First-principles data

Task: estimate the DFT (PBE) result for a (100)-oriented surface of InAl2P2As (space group Imm2, No. 44) (8.0 Å film).
Answer: ionization potential 5.54 eV